When SrTeSO6 (space group R3) is calculated with HSE06+D3 (remark: doubtful: the cell and its end members may not have kept one structure), the ΔH_mix relative to SrS2O6 (R3) and SrTe2O6 (R3) is 233.5 meV atom⁻¹.